At the DFT (PBEsol) level, monoclinic LuScV₃O₈ in Cm (remark: doubtful: the cell and its end members may not have kept one structure) shows a formation energy referenced to the C2/m phases of Sc₂V₃O₈ and Lu₂V₃O₈ of 2.838 meV atom⁻¹.